formula & space group & functional & remark & E$_{mix}$ (ref. NbCr$_{2}$ and NbMo$_{2}$, both Fd$\bar{3}$m) [meV/atom] \\
\hline
Mo$_{3}$CrNb$_{2}$ & R$\bar{3}$m & rSCAN & doubtful: it includes the strain energy of another functional's geometry & 18.01 \\